Relaxed structures from a DFT study of a neutral Sb atom on Si's site in clean Si(001)-2×1, strained by −3.0% in its plane

They can include metastable forms and reference structures, such as a clean host or a free molecule. Learned potentials proposed many of the starting structures, and made any amorphous part.

A slab (H32SbSi223, net moment 1 μB), relaxed in r2SCAN+rVV10 with the first 64 atoms held:
256
Lattice="14.9135 0 0 0 14.9135 0 0 0 32.5" pbc="T T F"
H 1.111 1.864 6
H 2.618 1.864 6
H 4.839 1.864 6
H 6.346 1.864 6
H 8.568 1.864 6
H 10.074 1.864 6
H 12.296 1.864 6
H 13.803 1.864 6
H 1.111 5.593 6
H 2.618 5.593 6
H 4.839 5.593 6
H 6.346 5.593 6
H 8.568 5.593 6
H 10.074 5.593 6
H 12.296 5.593 6
H 13.803 5.593 6
H 1.111 9.321 6
H 2.618 9.321 6
H 4.839 9.321 6
H 6.346 9.321 6
H 8.568 9.321 6
H 10.074 9.321 6
H 12.296 9.321 6
H 13.803 9.321 6
H 1.111 13.049 6
H 2.618 13.049 6
H 4.839 13.049 6
H 6.346 13.049 6
H 8.568 13.049 6
H 10.074 13.049 6
H 12.296 13.049 6
H 13.803 13.049 6
Si 0 1.864 6.993
Si 3.728 1.864 6.993
Si 7.457 1.864 6.993
Si 11.185 1.864 6.993
Si 0 5.593 6.993
Si 3.728 5.593 6.993
Si 7.457 5.593 6.993
Si 11.185 5.593 6.993
Si 0 9.321 6.993
Si 3.728 9.321 6.993
Si 7.457 9.321 6.993
Si 11.185 9.321 6.993
Si 0 13.049 6.993
Si 3.728 13.049 6.993
Si 7.457 13.049 6.993
Si 11.185 13.049 6.993
Si 0 0 8.38
Si 3.728 0 8.38
Si 7.457 0 8.38
Si 11.185 0 8.38
Si 0 3.728 8.38
Si 3.728 3.728 8.38
Si 7.457 3.728 8.38
Si 11.185 3.728 8.38
Si 0 7.457 8.38
Si 3.728 7.457 8.38
Si 7.457 7.457 8.38
Si 11.185 7.457 8.38
Si 0 11.185 8.38
Si 3.728 11.185 8.38
Si 7.457 11.185 8.38
Si 11.185 11.185 8.38
Si 1.864 0 9.761
Si 5.593 0 9.772
Si 9.321 0 9.764
Si 13.049 0 9.772
Si 1.864 3.728 9.764
Si 5.592 3.728 9.772
Si 9.321 3.728 9.765
Si 13.049 3.728 9.772
Si 1.864 7.457 9.763
Si 5.593 7.457 9.772
Si 9.321 7.457 9.764
Si 13.049 7.457 9.772
Si 1.864 11.186 9.764
Si 5.592 11.186 9.772
Si 9.321 11.186 9.765
Si 13.049 11.186 9.772
Si 1.864 1.861 11.147
Si 9.321 1.863 11.15
Si 1.864 5.593 11.148
Si 9.321 5.593 11.149
Si 1.864 9.32 11.148
Si 9.321 9.321 11.149
Si 1.864 13.052 11.147
Si 9.321 13.05 11.15
Si 5.593 1.864 11.164
Si 13.049 1.864 11.164
Si 5.592 5.592 11.163
Si 13.05 5.592 11.163
Si 5.592 9.321 11.163
Si 13.05 9.321 11.163
Si 5.593 13.05 11.164
Si 13.049 13.05 11.165
Si 0.01 1.86 12.544
Si 3.719 1.86 12.544
Si 7.466 1.863 12.547
Si 11.176 1.863 12.547
Si 0.009 5.592 12.545
Si 3.72 5.594 12.545
Si 7.465 5.591 12.545
Si 11.177 5.592 12.545
Si 0.009 9.321 12.545
Si 3.72 9.32 12.545
Si 7.465 9.322 12.545
Si 11.177 9.322 12.545
Si 0.01 13.053 12.544
Si 3.719 13.054 12.544
Si 7.466 13.05 12.547
Si 11.176 13.051 12.547
Si 0.01 0 13.939
Si 3.712 0 13.94
Si 7.467 0 13.939
Si 11.167 0 13.94
Si 0.023 3.725 13.93
Si 3.712 3.726 13.928
Si 7.475 3.728 13.936
Si 11.175 3.728 13.935
Si 0.012 7.456 13.934
Si 3.711 7.457 13.936
Si 7.465 7.457 13.933
Si 11.17 7.457 13.933
Si 0.023 11.188 13.93
Si 3.712 11.188 13.928
Si 7.475 11.185 13.936
Si 11.175 11.186 13.934
Si 5.59 0 15.304
Si 13.044 0 15.303
Si 5.59 3.72 15.287
Si 13.059 3.718 15.289
Si 5.589 7.457 15.3
Si 9.316 7.457 15.346
Si 13.047 7.457 15.297
Si 5.59 11.194 15.287
Si 13.059 11.195 15.288
Si 1.86 0 15.355
Si 9.316 0 15.357
Si 1.869 3.727 15.352
Si 9.326 3.726 15.354
Si 1.86 7.457 15.354
Si 1.869 11.187 15.352
Si 9.326 11.187 15.354
Si 5.591 1.867 16.682
Si 13.049 1.865 16.683
Si 5.579 5.581 16.664
Si 9.322 5.597 16.75
Si 13.064 5.581 16.663
Si 5.579 9.333 16.665
Si 9.322 9.317 16.749
Si 13.064 9.332 16.663
Si 5.591 13.046 16.68
Si 13.05 13.049 16.682
Si 1.864 1.865 16.754
Si 9.321 1.865 16.757
Si 1.865 5.591 16.753
Si 1.865 9.322 16.753
Si 1.864 13.049 16.754
Si 9.321 13.048 16.758
Si 3.765 1.863 18.108
Si 7.419 1.871 18.108
Si 11.222 1.862 18.111
Si 14.878 1.866 18.108
Si 3.765 5.591 18.108
Si 7.407 5.558 18.086
Si 11.237 5.564 18.085
Si 14.878 5.586 18.107
Si 3.764 9.323 18.108
Si 11.237 9.349 18.084
Si 14.878 9.327 18.107
Si 7.408 9.355 18.086
Si 7.418 13.043 18.108
Si 14.877 13.047 18.107
Si 3.765 13.052 18.108
Si 11.223 13.051 18.11
Si 7.271 7.456 19.403
Si 11.419 7.457 19.413
Si 3.806 0 19.502
Si 7.412 0 19.485
Si 11.263 0 19.506
Si 14.878 0 19.493
Si 3.766 3.727 19.497
Si 7.378 3.726 19.521
Si 11.226 3.726 19.507
Si 14.835 3.727 19.504
Si 3.796 7.457 19.498
Si 14.891 7.457 19.488
Si 3.766 11.187 19.496
Si 7.378 11.188 19.52
Si 11.227 11.188 19.506
Si 14.836 11.187 19.504
Si 1.884 0 20.777
Si 1.845 3.727 20.778
Si 9.306 3.691 20.792
Si 1.884 7.457 20.778
Sb 9.345 7.453 20.829
Si 1.846 11.188 20.778
Si 9.307 11.221 20.79
Si 9.329 14.911 20.763
Si 5.622 0 20.992
Si 13.083 -0.001 20.994
Si 5.558 3.724 21.006
Si 13.024 3.723 21.003
Si 5.587 7.457 21.018
Si 13.121 7.456 21.021
Si 5.558 11.19 21.005
Si 13.024 11.191 21.003
Si 9.325 1.831 22.149
Si 1.867 1.864 22.146
Si 1.862 5.592 22.144
Si 1.862 9.323 22.141
Si 1.866 13.051 22.149
Si 9.324 13.079 22.151
Si 9.32 5.407 22.33
Si 9.32 9.501 22.322
Si 5.596 1.857 22.425
Si 13.051 1.858 22.425
Si 5.589 5.585 22.435
Si 13.05 5.581 22.434
Si 5.59 9.329 22.434
Si 13.05 9.332 22.433
Si 5.596 13.057 22.426
Si 13.05 13.055 22.426
Si 3.636 1.745 23.706
Si 11.088 1.735 23.695
Si 0.097 1.979 23.705
Si 7.558 1.968 23.703
Si 0.1 5.467 23.71
Si 3.624 5.715 23.707
Si 3.624 9.201 23.704
Si 0.101 9.44 23.707
Si 0.096 12.929 23.708
Si 7.557 12.943 23.704
Si 3.636 13.172 23.709
Si 11.088 13.181 23.698
Si 7.506 5.481 23.786
Si 11.137 5.693 23.793
Si 11.135 9.225 23.79
Si 7.508 9.433 23.782
Si 2.739 3.727 24.457
Si 10.243 3.711 24.513
Si 0.987 7.454 24.459
Si 8.401 7.457 24.536
Si 2.739 11.19 24.456
Si 10.237 11.207 24.51
Si 0.993 14.911 24.457
Si 8.459 14.912 24.462
Si 3.193 0.003 25.244
Si 10.658 0.002 25.247
Si 0.54 3.722 25.245
Si 8.022 3.692 25.248
Si 3.187 7.459 25.245
Si 0.539 11.184 25.244
Si 10.618 7.46 25.265
Si 8.018 11.218 25.252

A slab (H32SbSi223, net moment 1 μB), relaxed in r2SCAN+rVV10 with the first 64 atoms held:
256
Lattice="14.9135 0 0 0 14.9135 0 0 0 32.5" pbc="T T F"
H 1.111 1.864 6
H 2.618 1.864 6
H 4.839 1.864 6
H 6.346 1.864 6
H 8.568 1.864 6
H 10.074 1.864 6
H 12.296 1.864 6
H 13.803 1.864 6
H 1.111 5.593 6
H 2.618 5.593 6
H 4.839 5.593 6
H 6.346 5.593 6
H 8.568 5.593 6
H 10.074 5.593 6
H 12.296 5.593 6
H 13.803 5.593 6
H 1.111 9.321 6
H 2.618 9.321 6
H 4.839 9.321 6
H 6.346 9.321 6
H 8.568 9.321 6
H 10.074 9.321 6
H 12.296 9.321 6
H 13.803 9.321 6
H 1.111 13.049 6
H 2.618 13.049 6
H 4.839 13.049 6
H 6.346 13.049 6
H 8.568 13.049 6
H 10.074 13.049 6
H 12.296 13.049 6
H 13.803 13.049 6
Si 0 1.864 6.993
Si 3.728 1.864 6.993
Si 7.457 1.864 6.993
Si 11.185 1.864 6.993
Si 0 5.593 6.993
Si 3.728 5.593 6.993
Si 7.457 5.593 6.993
Si 11.185 5.593 6.993
Si 0 9.321 6.993
Si 3.728 9.321 6.993
Si 7.457 9.321 6.993
Si 11.185 9.321 6.993
Si 0 13.049 6.993
Si 3.728 13.049 6.993
Si 7.457 13.049 6.993
Si 11.185 13.049 6.993
Si 0 0 8.38
Si 3.728 0 8.38
Si 7.457 0 8.38
Si 11.185 0 8.38
Si 0 3.728 8.38
Si 3.728 3.728 8.38
Si 7.457 3.728 8.38
Si 11.185 3.728 8.38
Si 0 7.457 8.38
Si 3.728 7.457 8.38
Si 7.457 7.457 8.38
Si 11.185 7.457 8.38
Si 0 11.185 8.38
Si 3.728 11.185 8.38
Si 7.457 11.185 8.38
Si 11.185 11.185 8.38
Si 1.864 0 9.761
Si 5.593 0 9.772
Si 9.321 0 9.764
Si 13.049 0 9.772
Si 1.864 3.728 9.764
Si 5.593 3.728 9.772
Si 9.321 3.728 9.765
Si 13.049 3.728 9.772
Si 1.864 7.457 9.763
Si 5.593 7.457 9.772
Si 9.321 7.457 9.764
Si 13.049 7.457 9.772
Si 1.864 11.186 9.764
Si 5.593 11.186 9.772
Si 9.321 11.186 9.765
Si 13.049 11.186 9.772
Si 1.864 1.861 11.147
Si 9.321 1.863 11.15
Si 1.864 5.593 11.148
Si 9.321 5.593 11.149
Si 1.864 9.32 11.148
Si 9.321 9.321 11.149
Si 1.864 13.052 11.147
Si 9.321 13.05 11.15
Si 5.593 1.864 11.164
Si 13.049 1.864 11.164
Si 5.592 5.592 11.163
Si 13.05 5.592 11.163
Si 5.592 9.321 11.163
Si 13.05 9.321 11.163
Si 5.593 13.05 11.164
Si 13.049 13.05 11.164
Si 0.01 1.86 12.544
Si 3.719 1.86 12.544
Si 7.466 1.862 12.547
Si 11.176 1.863 12.547
Si 0.009 5.593 12.545
Si 3.72 5.593 12.545
Si 7.465 5.592 12.545
Si 11.177 5.592 12.545
Si 0.009 9.32 12.545
Si 3.719 9.321 12.545
Si 7.465 9.322 12.545
Si 11.177 9.322 12.545
Si 0.01 13.053 12.544
Si 3.719 13.053 12.544
Si 7.466 13.051 12.547
Si 11.176 13.051 12.547
Si 0.016 0 13.94
Si 3.719 0 13.939
Si 7.475 0 13.94
Si 11.175 0 13.939
Si 0.016 3.725 13.928
Si 3.706 3.725 13.93
Si 7.467 3.728 13.934
Si 11.167 3.728 13.936
Si 0.018 7.457 13.936
Si 3.716 7.457 13.934
Si 7.472 7.457 13.933
Si 11.177 7.457 13.933
Si 0.016 11.188 13.928
Si 3.706 11.189 13.93
Si 7.467 11.185 13.934
Si 11.167 11.186 13.936
Si 5.598 0 15.303
Si 13.052 0 15.304
Si 5.583 3.718 15.288
Si 13.052 3.72 15.287
Si 5.595 7.457 15.297
Si 9.326 7.457 15.346
Si 13.053 7.457 15.3
Si 5.583 11.195 15.288
Si 13.052 11.194 15.287
Si 1.869 0 15.355
Si 9.326 0 15.357
Si 1.859 3.727 15.352
Si 9.316 3.726 15.354
Si 1.869 7.457 15.354
Si 1.859 11.187 15.352
Si 9.316 11.187 15.354
Si 5.592 1.865 16.682
Si 13.051 1.867 16.681
Si 5.578 5.582 16.663
Si 9.32 5.597 16.749
Si 13.063 5.581 16.665
Si 5.578 9.332 16.663
Si 9.32 9.317 16.75
Si 13.063 9.333 16.665
Si 5.593 13.049 16.683
Si 13.051 13.046 16.681
Si 1.864 1.865 16.754
Si 9.321 1.865 16.758
Si 1.864 5.591 16.753
Si 1.864 9.322 16.753
Si 1.864 13.049 16.754
Si 9.321 13.048 16.757
Si 3.765 1.866 18.108
Si 7.42 1.862 18.11
Si 11.224 1.871 18.108
Si 14.877 1.862 18.108
Si 3.764 5.586 18.107
Si 7.406 5.564 18.084
Si 11.234 5.558 18.085
Si 14.877 5.59 18.108
Si 3.764 9.327 18.107
Si 7.405 9.349 18.085
Si 14.877 9.323 18.108
Si 11.235 9.355 18.086
Si 3.765 13.048 18.108
Si 11.224 13.043 18.108
Si 7.42 13.051 18.111
Si 14.877 13.051 18.108
Si 7.223 7.456 19.413
Si 11.372 7.457 19.403
Si 3.764 0 19.493
Si 7.379 0 19.505
Si 11.23 0 19.485
Si 14.836 0 19.502
Si 3.806 3.727 19.504
Si 7.415 3.725 19.506
Si 11.264 3.725 19.52
Si 14.876 3.727 19.497
Si 3.752 7.457 19.488
Si 14.846 7.456 19.498
Si 3.807 11.187 19.504
Si 7.416 11.188 19.507
Si 11.264 11.188 19.521
Si 14.876 11.187 19.497
Si 1.844 0.001 20.777
Si 9.313 0.001 20.763
Si 1.883 3.727 20.778
Si 9.336 3.691 20.79
Si 1.845 7.458 20.778
Sb 9.297 7.458 20.828
Si 1.883 11.188 20.778
Si 9.336 11.221 20.791
Si 5.559 0 20.994
Si 13.02 0 20.992
Si 5.618 3.723 21.003
Si 13.084 3.724 21.005
Si 5.521 7.457 21.021
Si 13.055 7.457 21.018
Si 5.618 11.191 21.003
Si 13.084 11.189 21.006
Si 1.862 1.864 22.148
Si 1.867 5.592 22.142
Si 1.867 9.322 22.143
Si 1.862 13.051 22.147
Si 9.317 13.081 22.149
Si 9.318 1.832 22.152
Si 9.323 5.41 22.324
Si 9.322 9.504 22.328
Si 5.591 1.858 22.425
Si 13.046 1.857 22.426
Si 5.592 5.581 22.433
Si 13.052 5.585 22.435
Si 5.593 9.332 22.434
Si 13.053 9.328 22.435
Si 5.591 13.055 22.425
Si 13.046 13.057 22.425
Si 0.092 1.742 23.708
Si 7.554 1.733 23.697
Si 3.632 1.982 23.706
Si 11.085 1.971 23.704
Si 3.629 5.471 23.708
Si 0.104 5.712 23.705
Si 0.105 9.199 23.706
Si 3.629 9.443 23.709
Si 3.632 12.932 23.707
Si 11.084 12.945 23.703
Si 0.092 13.169 23.707
Si 7.554 13.179 23.696
Si 11.135 5.481 23.783
Si 7.506 5.69 23.79
Si 7.505 9.221 23.793
Si 11.136 9.432 23.785
Si 2.736 0 24.457
Si 10.183 0.002 24.462
Si 0.989 3.724 24.457
Si 8.403 3.708 24.511
Si 2.742 7.457 24.46
Si 10.24 7.457 24.536
Si 0.989 11.187 24.457
Si 8.4 11.204 24.512
Si 7.984 -0.001 25.247
Si 3.189 3.726 25.244
Si 0.541 7.455 25.245
Si 3.189 11.189 25.244
Si 10.621 11.222 25.249
Si 0.536 14.912 25.244
Si 10.623 3.695 25.251
Si 8.024 7.454 25.266

A slab (H32SbSi223, net moment 1 μB), relaxed in r2SCAN+rVV10 with the first 64 atoms held:
256
Lattice="14.9135 0 0 0 14.9135 0 0 0 32.5" pbc="T T F"
H 1.111 1.864 6
H 2.618 1.864 6
H 4.839 1.864 6
H 6.346 1.864 6
H 8.568 1.864 6
H 10.074 1.864 6
H 12.296 1.864 6
H 13.803 1.864 6
H 1.111 5.593 6
H 2.618 5.593 6
H 4.839 5.593 6
H 6.346 5.593 6
H 8.568 5.593 6
H 10.074 5.593 6
H 12.296 5.593 6
H 13.803 5.593 6
H 1.111 9.321 6
H 2.618 9.321 6
H 4.839 9.321 6
H 6.346 9.321 6
H 8.568 9.321 6
H 10.074 9.321 6
H 12.296 9.321 6
H 13.803 9.321 6
H 1.111 13.049 6
H 2.618 13.049 6
H 4.839 13.049 6
H 6.346 13.049 6
H 8.568 13.049 6
H 10.074 13.049 6
H 12.296 13.049 6
H 13.803 13.049 6
Si 0 1.864 6.993
Si 3.728 1.864 6.993
Si 7.457 1.864 6.993
Si 11.185 1.864 6.993
Si 0 5.593 6.993
Si 3.728 5.593 6.993
Si 7.457 5.593 6.993
Si 11.185 5.593 6.993
Si 0 9.321 6.993
Si 3.728 9.321 6.993
Si 7.457 9.321 6.993
Si 11.185 9.321 6.993
Si 0 13.049 6.993
Si 3.728 13.049 6.993
Si 7.457 13.049 6.993
Si 11.185 13.049 6.993
Si 0 0 8.38
Si 3.728 0 8.38
Si 7.457 0 8.38
Si 11.185 0 8.38
Si 0 3.728 8.38
Si 3.728 3.728 8.38
Si 7.457 3.728 8.38
Si 11.185 3.728 8.38
Si 0 7.457 8.38
Si 3.728 7.457 8.38
Si 7.457 7.457 8.38
Si 11.185 7.457 8.38
Si 0 11.185 8.38
Si 3.728 11.185 8.38
Si 7.457 11.185 8.38
Si 11.185 11.185 8.38
Si 1.864 3.728 9.765
Si 5.592 3.727 9.771
Si 9.321 3.727 9.764
Si 13.05 3.728 9.772
Si 1.864 7.457 9.765
Si 5.593 7.458 9.771
Si 9.321 7.458 9.764
Si 13.05 7.457 9.772
Si 1.863 11.189 9.763
Si 5.593 11.187 9.772
Si 9.32 11.187 9.765
Si 13.05 11.189 9.77
Si 1.863 14.91 9.763
Si 5.593 14.912 9.772
Si 9.321 14.912 9.765
Si 13.051 14.91 9.77
Si 1.859 1.86 11.146
Si 9.322 1.863 11.15
Si 1.862 5.593 11.15
Si 9.324 5.593 11.147
Si 1.859 9.325 11.146
Si 9.322 9.323 11.15
Si 5.592 1.863 11.163
Si 13.055 1.86 11.159
Si 5.59 5.593 11.161
Si 13.052 5.593 11.163
Si 5.592 9.323 11.163
Si 13.055 9.325 11.159
Si 1.864 13.049 11.154
Si 5.592 13.049 11.167
Si 9.321 13.049 11.154
Si 13.05 13.049 11.167
Si 0.008 1.862 12.549
Si 3.714 1.853 12.538
Si 7.465 1.859 12.546
Si 11.184 1.853 12.538
Si 0.008 5.592 12.55
Si 3.719 5.593 12.545
Si 7.465 5.592 12.539
Si 11.179 5.593 12.545
Si 0.008 9.324 12.549
Si 3.714 9.332 12.538
Si 7.465 9.327 12.546
Si 11.184 9.332 12.538
Si 0.008 13.049 12.55
Si 3.721 13.05 12.551
Si 7.464 13.049 12.55
Si 11.177 13.05 12.551
Si 3.71 -0.001 13.943
Si 7.466 -0.001 13.942
Si 11.17 -0.001 13.942
Si 0.017 3.726 13.939
Si 3.7 3.717 13.92
Si 7.474 3.73 13.929
Si 11.193 3.717 13.919
Si 0.011 7.458 13.937
Si 3.694 7.468 13.921
Si 7.467 7.455 13.927
Si 11.187 7.468 13.92
Si 0.017 11.186 13.942
Si 3.716 11.186 13.942
Si 7.473 11.186 13.943
Si 11.177 11.186 13.941
Si 0.011 14.912 13.94
Si 5.583 3.692 15.272
Si 9.34 3.691 15.325
Si 13.056 3.724 15.306
Si 5.576 7.494 15.273
Si 9.331 7.494 15.324
Si 13.05 7.461 15.305
Si 5.595 11.188 15.307
Si 13.054 11.188 15.307
Si 5.589 14.91 15.306
Si 13.048 14.911 15.306
Si 1.867 3.724 15.359
Si 1.857 7.461 15.359
Si 1.868 11.187 15.36
Si 9.326 11.189 15.358
Si 1.859 14.911 15.36
Si 9.316 14.91 15.358
Si 5.433 5.593 16.575
Si 9.479 5.594 16.647
Si 5.583 1.858 16.695
Si 13.053 1.861 16.687
Si 13.068 5.593 16.68
Si 5.583 9.328 16.696
Si 13.053 9.324 16.687
Si 5.591 13.049 16.693
Si 13.05 13.05 16.69
Si 1.861 1.861 16.76
Si 9.329 1.857 16.766
Si 1.846 5.592 16.756
Si 1.861 9.324 16.76
Si 9.329 9.328 16.766
Si 1.863 13.049 16.764
Si 9.322 13.05 16.765
Si 7.419 1.827 18.108
Si 3.757 1.854 18.12
Si 11.229 1.853 18.116
Si 14.877 1.864 18.117
Si 3.726 5.596 18.133
Sb 7.419 5.591 18.127
Si 11.265 5.596 18.131
Si 14.876 5.589 18.123
Si 3.757 9.326 18.12
Si 11.228 9.326 18.116
Si 14.877 9.326 18.118
Si 7.42 9.365 18.109
Si 7.42 13.047 18.117
Si 14.877 13.046 18.118
Si 3.763 13.052 18.119
Si 11.224 13.053 18.117
Si 14.876 -0.001 19.504
Si 3.762 3.719 19.505
Si 11.229 3.718 19.499
Si 14.838 3.724 19.515
Si 3.803 7.467 19.516
Si 11.268 7.468 19.514
Si 14.878 7.46 19.503
Si 3.762 11.19 19.509
Si 7.379 11.204 19.529
Si 11.221 11.189 19.505
Si 14.835 11.186 19.515
Si 3.803 14.91 19.52
Si 7.419 14.895 19.517
Si 11.261 14.91 19.518
Si 7.383 3.564 19.645
Si 7.428 7.622 19.636
Si 1.879 0 20.793
Si 9.341 0 20.798
Si 1.846 3.728 20.795
Si 9.344 3.716 20.832
Si 1.879 7.458 20.794
Si 9.379 7.472 20.841
Si 1.843 11.187 20.794
Si 9.308 11.187 20.798
Si 13.081 -0.001 21.006
Si 13.021 3.726 21.008
Si 13.084 7.458 21.009
Si 5.554 11.188 21.016
Si 13.017 11.185 21.006
Si 5.618 14.911 21.015
Si 5.522 3.712 21.054
Si 5.586 7.473 21.053
Si 9.337 1.847 22.189
Si 1.868 1.862 22.161
Si 1.865 5.594 22.161
Si 9.315 5.591 22.182
Si 1.865 9.323 22.161
Si 9.334 9.344 22.194
Si 1.859 13.051 22.165
Si 9.318 13.051 22.166
Si 13.047 1.861 22.434
Si 13.047 5.591 22.43
Si 13.047 9.323 22.433
Si 5.587 13.05 22.445
Si 13.044 13.049 22.43
Si 5.582 1.843 22.466
Si 5.594 5.593 22.458
Si 5.579 9.341 22.466
Si 3.62 1.735 23.738
Si 11.104 1.737 23.739
Si 0.095 1.981 23.711
Si 7.556 1.978 23.728
Si 0.093 5.472 23.712
Si 7.554 5.474 23.736
Si 3.624 5.711 23.725
Si 11.093 5.705 23.723
Si 3.618 9.209 23.736
Si 11.106 9.21 23.743
Si 0.093 9.439 23.713
Si 7.551 9.444 23.732
Si 0.085 12.929 23.715
Si 7.551 12.93 23.721
Si 3.624 13.168 23.725
Si 11.088 13.166 23.716
Si 2.738 3.726 24.478
Si 10.211 3.721 24.484
Si 0.978 7.455 24.47
Si 8.437 7.461 24.485
Si 2.724 11.191 24.482
Si 10.204 11.188 24.484
Si 0.975 14.909 24.471
Si 8.443 14.908 24.482
Si 0.533 3.726 25.247
Si 8.008 3.722 25.26
Si 3.176 7.456 25.261
Si 10.641 7.452 25.253
Si 0.521 11.185 25.251
Si 8 11.191 25.263
Si 3.17 14.905 25.267
Si 10.645 14.9 25.263
